DFT results

Crystal; Space group; System; Functional; Remark; Result
MgY2BaO5; Immm; free holes; HSE06+SOC; -; "highest power factor over relaxation time (300 K) 32 ×10¹⁰ W/(m K² s); highest power factor over relaxation time (600 K) 50 ×10¹⁰ W/(m K² s); highest power factor over relaxation time (900 K) 60 ×10¹⁰ W/(m K² s)"
Sr2TeS; R-3m; free holes; HSE06+SOC; -; "highest power factor over relaxation time (300 K) 2.9 ×10¹⁰ W/(m K² s); highest power factor over relaxation time (600 K) 8.2 ×10¹⁰ W/(m K² s); highest power factor over relaxation time (900 K) 17 ×10¹⁰ W/(m K² s)"
V2ZnO2F8; P-1; -; r2SCAN+rVV10 and r2SCAN; -; "electron Frohlich coupling 14.4; mean longitudinal polar phonon 52 meV"
paralstonite BaCaC2O6; -; -; r2SCAN meta-GGA; -; "powder d 0.41 pm/V; largest d with pump and harmonic polarised alike 0.60 pm/V; Miller ratio 0.085 pm/V"
VBr2; P-3m1; -; r2SCAN+U+rVV10 and HSE06; -; highest polar longitudinal frequency 268 cm-1
GaAgTe2; P-4m2; free holes; HSE06+SOC; -; "Seebeck coefficient at 600 K (doping 1e+18 per cm³) 285 μV/K; Seebeck coefficient at 600 K (doping 1e+19 per cm³) 298 μV/K; Seebeck coefficient at 600 K (doping 1e+20 per cm³) 164 μV/K; Seebeck coefficient at 600 K (doping 1e+21 per cm³) 70 μV/K"
MgCu2S2; P-3m1; electrons as charge carriers; r2SCAN+SOC; -; "Seebeck coefficient at 600 K (doping 1e+18 per cm³) -377 μV/K; Seebeck coefficient at 600 K (doping 1e+19 per cm³) -191 μV/K; Seebeck coefficient at 600 K (doping 1e+20 per cm³) -67 μV/K"
GaInZnSe2S2; C2; -; r2SCAN meta-GGA; -; "largest Pockels coefficient 3.97 pm/V; largest n3r 59.6 pm/V; largest n3r over the permittivity along the field 6.15 pm/V"
SnCa6O8; Fm-3m; free holes; r2SCAN+SOC; -; "highest power factor over relaxation time (300 K) 35 ×10¹⁰ W/(m K² s); highest power factor over relaxation time (600 K) 53 ×10¹⁰ W/(m K² s); highest power factor over relaxation time (900 K) 51 ×10¹⁰ W/(m K² s)"
Rh6LaSi4; P-6m2; -; r2SCAN meta-GGA; -; "plasma energy 3.4 eV; root mean square Fermi speed 0.46 ×10⁶ m/s; states of both spins at Fermi level 0.31 per eV per atom; electron phonon coupling lambda 0.22; transport electron phonon coupling 0.23; phonon energy below which half of the transport coupling lies 21 meV"
Pd3P2S8; P-3m1; holes; HSE06+SOC; -; "Seebeck coefficient at 900 K (doping 1e+18 per cm³) 745 μV/K; Seebeck coefficient at 900 K (doping 1e+19 per cm³) 546 μV/K; Seebeck coefficient at 900 K (doping 1e+20 per cm³) 350 μV/K; Seebeck coefficient at 900 K (doping 1e+21 per cm³) 167 μV/K"
GeB4O7; Pmn21; -; r2SCAN meta-GGA; -; mean longitudinal polar phonon 84 meV
rhombohedral B4C; R-3m; -; r2SCAN meta-GGA; -; "rms displacement along one axis at 0 K (B) 0.049 Å; rms displacement along one axis at 0 K (C) 0.048 Å"
RhSbO4; I41md; -; r2SCAN meta-GGA; -; "largest Pockels coefficient 5.28 pm/V; largest n3r 106 pm/V; largest n3r over the permittivity along the field 9.74 pm/V"
In3GaP4; P-43m; -; r2SCAN meta-GGA; signs depend on the cell's orientation; piezoelectric stress coefficient (e14) -0.04 C/m²
V3B2; P4/mbm; -; r2SCAN meta-GGA; -; "resistivity rise at 300 K 0.48 % per K; resistivity at 77 K 0.33 μΩ cm; resistivity of 8nm wire along best of three axes at 300 K 20 μΩ cm; current weighted mean free path at 300 K 15 nm; Drude lifetime at 300 K 30 fs; electronic thermal conductivity by Wiedemann Franz at 300 K 75 W/(m K)"